DFT results

tin disulfide (0001) [P$\bar{3}$m1]/hafnium oxide (111) [Fm$\bar{3}$m] interface; r2SCAN+rVV10 with HSE06 band edges; valence band lineup (film measured from the substrate): 0.112 eV; conduction band lineup (film measured from the substrate): -3.04 eV
potassium iodide (100) [Fm$\bar{3}$m]/HZO(001) [P2$_1$] [ferroelectric hafnia (100)] interface; r2SCAN+rVV10 with HSE06 band edges; valence band lineup (film measured from the substrate): 1.54 eV; conduction band lineup (film measured from the substrate): 0.535 eV
germanium monosulfide (001) [Pnma]/CuBSe$_2$(101) [I$\bar{4}$2d] interface, fit 2; r2SCAN+rVV10 with HSE06 band edges; valence band lineup (film measured from the substrate): -0.297 eV; conduction band lineup (film measured from the substrate): -0.953 eV
Fm-3m PbS(100) on F-43m InP(100); r2SCAN+rVV10 with HSE06 band edges; valence band lineup (film measured from the substrate): 0.232 eV; conduction band lineup (film measured from the substrate): -0.707 eV